Computed values

DFT-r2SCAN predicts that Pd9Ge2Bi (P4/mmm) has an average volume per atom of 15.6 A^3/atom.

DFT-r2SCAN gives Ni2Ru (C2/m, monoclinic) an elastic shear modulus of 116 GPa, a Young's modulus of 300 GPa, a lateral contraction ratio ν of 0.30, a crystal density of 10.4 g/cm³, a bulk modulus (K) of 244 GPa and a universal anisotropic index of 0.84.